1. SiTeS [P-1], temperature: 300: r2SCAN+rVV10 max. principal κL (300 K, BTE, r2SCAN) 7.79 W/mK, isotopically pure average lattice thermal conductivity at 300 K (r2SCAN, BTE) 3.45 W/mK, r2SCAN BTE 4ph share of heat-carrying phonon scattering at T = 300 K 22.1 %, MFP below which phonons contribute 50% of κ_lat at 300 K (r²SCAN, BTE) 19.3 nm, a-axis lattice thermal conductivity at 300 K (r2SCAN, phonon BTE) 2.71 W/mK, lattice contribution to the thermal conductivity along b at 300 K (Boltzmann transport, r2SCAN meta-GGA) 7.79 W/mK
2. cadmium tin diphosphide chalcopyrite: r2SCAN max. principal κL (300 K, BTE, r2SCAN) 17.71 W/mK
3. ordered Cd₀.₂Zn₀.₈Se₀.₈S₀.₂ [I-4], temperature: 300: r2SCAN max. principal κL (300 K, BTE, r2SCAN) 7.88 W/mK, isotopically pure average lattice thermal conductivity at 300 K (r2SCAN, BTE) 7.88 W/mK, r2SCAN BTE 4ph share of heat-carrying phonon scattering at T = 300 K 11.9 %, MFP below which phonons contribute 50% of κ_lat at 300 K (r²SCAN, BTE) 198.6 nm, a-axis lattice thermal conductivity at 300 K (r2SCAN, phonon BTE) 7.88 W/mK, lattice contribution to the thermal conductivity along b at 300 K (Boltzmann transport, r2SCAN meta-GGA) 7.88 W/mK
4. LaCoN3 [C2/m]: r2SCAN max. principal κL (300 K, BTE, r2SCAN) 4.02 W/mK
5. Zn2SnSiAs4 [I-4]: r2SCAN max. principal κL (300 K, BTE, r2SCAN) 15.14 W/mK
6. ZnAl2GeN4 [Pmn21], temperature: 300: r2SCAN max. principal κL (300 K, BTE, r2SCAN) 74.00 W/mK, isotopically pure average lattice thermal conductivity at 300 K (r2SCAN, BTE) 75.08 W/mK, r2SCAN BTE 4ph share of heat-carrying phonon scattering at T = 300 K 2.6 %, MFP below which phonons contribute 50% of κ_lat at 300 K (r²SCAN, BTE) 575.3 nm, a-axis lattice thermal conductivity at 300 K (r2SCAN, phonon BTE) 74.00 W/mK, lattice contribution to the thermal conductivity along b at 300 K (Boltzmann transport, r2SCAN meta-GGA) 63.19 W/mK
7. GaGeO₃ [P-31m]: r2SCAN max. principal κL (300 K, BTE, r2SCAN) 29.98 W/mK
8. Mg₆Ge₂Si [Immm]: r2SCAN max. principal κL (300 K, BTE, r2SCAN) 7.11 W/mK
9. chalcopyrite copper aluminum selenide [I-42d]: r2SCAN max. principal κL (300 K, BTE, r2SCAN) 6.04 W/mK
10. zinc-blende MgSe [F-43m]: r2SCAN+rVV10 max. principal κL (300 K, BTE, r2SCAN) 25.40 W/mK
11. ZrOSe [P2₁3]: r2SCAN max. principal κL (300 K, BTE, r2SCAN) 8.10 W/mK
12. K2ThS3 [C2/m]: r2SCAN+rVV10 max. principal κL (300 K, BTE, r2SCAN) 2.67 W/mK
13. yttrium oxytelluride (Y₂O₂Te) [C2/c], temperature: 300: r2SCAN max. principal κL (300 K, BTE, r2SCAN) 6.78 W/mK, isotopically pure average lattice thermal conductivity at 300 K (r2SCAN, BTE) 5.17 W/mK, r2SCAN four-phonon scattering fraction for heat-carrying modes at 300 K 7.78 %, MFP below which phonons contribute 50% of κ_lat at 300 K (r²SCAN, BTE) 8.5 nm, a-axis lattice thermal conductivity at 300 K (r2SCAN, phonon BTE) 2.77 W/mK, lattice contribution to the thermal conductivity along b at 300 K (Boltzmann transport, r2SCAN meta-GGA) 6.78 W/mK
14. Ga₂GeS [I-42d]: r2SCAN+rVV10 max. principal κL (300 K, BTE, r2SCAN) 10.82 W/mK
15. Bi₂PdO₄ [P4/ncc]: r2SCAN max. principal κL (300 K, BTE, r2SCAN) 5.66 W/mK
16. BaCdPF [P4/nmm]: r2SCAN max. principal κL (300 K, BTE, r2SCAN) 5.07 W/mK, r2SCAN gain in phonon thermal conductivity at 300 K with all elements monoisotopic 1.12 %
17. ordered Mg₀.₂₅Cd₀.₂₅Zn₀.₅Te [I-4], temperature: 300: r2SCAN+rVV10 max. principal κL (300 K, BTE, r2SCAN) 6.85 W/mK, isotopically pure average lattice thermal conductivity at 300 K (r2SCAN, BTE) 6.90 W/mK, r2SCAN BTE 4ph share of heat-carrying phonon scattering at T = 300 K 19.6 %, MFP below which phonons contribute 50% of κ_lat at 300 K (r²SCAN, BTE) 229.1 nm, a-axis lattice thermal conductivity at 300 K (r2SCAN, phonon BTE) 6.85 W/mK, lattice contribution to the thermal conductivity along b at 300 K (Boltzmann transport, r2SCAN meta-GGA) 6.85 W/mK
18. KCuZrTe₃ [Pnma], temperature: 300: r2SCAN max. principal κL (300 K, BTE, r2SCAN) 2.11 W/mK, isotopically pure average lattice thermal conductivity at 300 K (r2SCAN, BTE) 1.14 W/mK, r2SCAN BTE 4ph share of heat-carrying phonon scattering at T = 300 K 9.6 %, MFP below which phonons contribute 50% of κ_lat at 300 K (r²SCAN, BTE) 10.8 nm, a-axis lattice thermal conductivity at 300 K (r2SCAN, phonon BTE) 0.93 W/mK, lattice contribution to the thermal conductivity along b at 300 K (Boltzmann transport, r2SCAN meta-GGA) 2.11 W/mK
19. RbYO₂ [R-3m]: r2SCAN max. principal κL (300 K, BTE, r2SCAN) 9.15 W/mK, r2SCAN gain in phonon thermal conductivity at 300 K with all elements monoisotopic 0.73 %
20. CuHg₂GaSe₄ [I-4], temperature: 300: r2SCAN+rVV10 (remark: without scattering by electrons) max. principal κL (300 K, BTE, r2SCAN) 0.80 W/mK, isotopically pure average lattice thermal conductivity at 300 K (r2SCAN, BTE) 0.77 W/mK, a-axis lattice thermal conductivity at 300 K (r2SCAN, phonon BTE) 0.75 W/mK, lattice contribution to the thermal conductivity along b at 300 K (Boltzmann transport, r2SCAN meta-GGA) 0.75 W/mK, lattice thermal conductivity κL in the c direction at 300 K from the phonon BTE with the r2SCAN functional 0.80 W/mK
21. KPrTe₄ [P4/nbm]: r2SCAN max. principal κL (300 K, BTE, r2SCAN) 1.51 W/mK
22. ordered CuGa₀.₅Al₀.₅Se₂ [I-4]: r2SCAN max. principal κL (300 K, BTE, r2SCAN) 6.80 W/mK
23. dolomite CaMg(CO3)2 [R-3]: r2SCAN max. principal κL (300 K, BTE, r2SCAN) 7.66 W/mK
24. Mg₂InSbO₆ [R3]: r2SCAN max. principal κL (300 K, BTE, r2SCAN) 12.30 W/mK